Si(100)-(2×1), with one OH and one H on each dimer, and every OH on the same side of the row, gain peak (mostly the O-H stretch of hydrogen-bonded OH bonded to Si) in the infrared difference spectrum (after less before, reacting groups only, field normal to the surface, 20 cm-1 line width) of the step O-H* + Hf(NEtMe)4 → O-Hf(NEtMe)3* + HNEtMe, 1.2 nm² cell
functional: r2SCAN+rVV10
remark: the product may have lower forms
harmonic frequency: 3068 1/cm

bixbyite In2O3 (Ia-3), N on O's site next to a vacancy of O, charge +1, C1 symmetry, local vibrational mode: the only one
functional: r²SCAN
remark: its lab check passed, but had no case like this
harmonic vibrational frequency: 678 1/cm
localised-mode wavenumber in the harmonic approximation for ¹⁵N rather than ¹⁴N on the defect's N site: 660 1/cm

hydroxylated (001) face of monoclinic-phase HfO₂ with bridge-bonded OH at an areal density of 7.6 nm⁻², band of the Hf-Cl stretch of Cl bonded to Hf (2 modes per cell) at the reacting site after the step O-H* + HfCl4 → O-HfCl3* + HCl, 1.1 nm² per periodic cell
functional: r2SCAN+rVV10
remark: such values missed their lab check in r2SCAN+rVV10; the product may have lower forms
harmonic vibrational frequency (intensity-weighted average): 329 1/cm
harmonic frequency of the deuterated isotopologue (D replacing H): 328 1/cm

β-Si₃N₄(0001) with NH₂ and NH coverages of 6.0 and 6.0 nm⁻², band of the bend of NH bonded to two Si (the higher in wavenumber of 2 such; one mode per cell) at the reacting site before the step N-H* + SiMe2(NMe2)2 → N-SiMe(NMe2)2* + CH4, 1.5 nm² per periodic cell
functional: rev-vdW-DF2
remark: such values missed their lab check in r2SCAN+rVV10
harmonic frequency: 1188 1/cm

clean Si0.75Ge0.25(001)-2×1, band of the symmetric Si-H stretch of SiH3 bonded to Si (one mode per cell) at the reacting site after the step SiH4(g) → SiH3* + H* (at the two atoms of one dimer (bare Si and bare Si)), 2.4 nm² cell
functional: r2SCAN+rVV10
remark: the product may have lower forms
harmonic frequency: 2188 1/cm
anharmonicity-corrected wavenumber (Morse model): 2109 1/cm
harmonic frequency of the deuterated isotopologue (D replacing H): 1559 1/cm

alpha-cristobalite SiO₂ (101) surface carrying 4.9 × 10¹⁴ single silanols/cm², band of the Si-O stretch of OH bonded to Ru and Si (mixed with the motion of the slab's own bonds; bend of CH bonded to two C and Ru; one mode per cell) at the reacting site after the step O-H* + Ru(EtCp)(dmpd) → O-Ru(EtCp)* + Hdmpd (dmpd = 2,4-dimethylpentadienyl), 1.6 nm² per periodic cell
functional: rev-vdW-DF2
remark: such values missed their lab check in r2SCAN+rVV10; the product may have lower forms
harmonic frequency: 821 1/cm

gaseous IrI2⁻, triplet, anion of: iridium diiodide
functional: ωB97X-D3(BJ)
harm. freq. (mode 1/4, ascending): 47 1/cm
harm. freq. (mode 2/4, ascending): 47 1/cm
harm. freq. (mode 3/4, ascending): 159 1/cm
harm. freq. (mode 4/4, ascending): 218 1/cm

wurtzite GaN (P63mc), Li on Ga's site next to interstitial H, charge -1, C3v symmetry, local vibrational mode: the highest of 6, mainly a stretch of N-H
functional: RPBE at r2SCAN's lattice
harmonic vibrational frequency: 3527 1/cm

beta-Ga2O3 (C2/m), Be on Ga's site next to C on O's site, charge +3, at a 6-fold site of Ga and a 4-fold site of O, C1 but nearly Cs symmetry, local vibrational mode: the highest of 3, an asymmetric O-C-O stretch
functional: PBEsol at r2SCAN's lattice
remark: its lab check passed, but had no case like this
harmonic vibrational frequency: 1371 1/cm

OH-terminated α-Al₂O₃(0001) with 5.1 terminal OH nm⁻² and 5.1 bridging OH nm⁻², band of the O-H stretch of OH bonded to Al (7 modes per cell), 1.4 nm² per periodic cell
functional: rev-vdW-DF2
remark: such values missed their lab check in r2SCAN+rVV10
harmonic vibrational frequency (intensity-weighted average): 3752 1/cm

4H-silicon carbide, scandium–carbon defect pair (Sc(Si)–Cᵢ), 4H polytype, charge -2, Cs symmetry, local vibrational mode: the 3rd highest of 3, in a phonon gap
functional: HSE06 at r2SCAN's lattice
remark: its lab check passed, but had no case like this
harmonic vibrational frequency: 660 1/cm

hydroxylated (-111) face of monoclinic-phase ZrO₂ with bridge-bonded OH at an areal density of 4.5 nm⁻², band of the O-H stretch of weakly hydrogen-bonded OH bonded to two Zr (one mode per cell) at the reacting site after the step O-H* + MoO2Cl2 → O-MoO2Cl* + HCl, 1.3 nm² per periodic cell
functional: GGA-PBEsol
remark: such values missed their lab check in r2SCAN+rVV10; the product may have lower forms
harmonic frequency: 3533 1/cm

gaseous PtOF, name: fluorooxoplatinum
functional: ωB97X-D3(BJ)
remark: a ground state's spin is unsure
harm. freq. (mode 1/4, ascending): 178 1/cm
harm. freq. (mode 2/4, ascending): 179 1/cm
harm. freq. (mode 3/4, ascending): 636 1/cm
harm. freq. (mode 4/4, ascending): 881 1/cm

gaseous SbH2⁺, singlet, cation of: antimony dihydride
functional: ωB97X-D3(BJ)
harm. freq. (mode 1/3, ascending): 882 1/cm
harm. freq. (mode 2/3, ascending): 2066 1/cm
harm. freq. (mode 3/3, ascending): 2071 1/cm

2H-tungsten diselenide (P6₃/mmc, no. 194), phosphorus–vacancy defect pair (PSe–VSe), 2H polytype, at the measured lattice, charge 0, C3v symmetry, local vibrational mode: the highest of 2
functional: HSE06
harmonic vibrational frequency: 401 1/cm

Ge(100)-(2×1) surface made up of H–Ge–Ge–OH dimers with all OH groups on one side of the row, band of the bend of OH bonded to Ge (2 modes per cell) at the reacting site before the step O-H* + Hf(NMe2)4 → O-Hf(NMe2)3* + HNMe2, 1.3 nm² per periodic cell
functional: r2SCAN+rVV10
harmonic vibrational frequency (intensity-weighted average): 950 1/cm
harmonic frequency of the deuterated isotopologue (D replacing H): 702 1/cm